DFT results

crystal; symmetry; system; functional; volume [Å^3/atom]
B2 MnAu; Pm-3m; -3% biaxial strain in the (111) plane; PBE; 15.8
NbW3Si8; Cmmm; +1% uniaxial strain along [010]; PBEsol; 13.7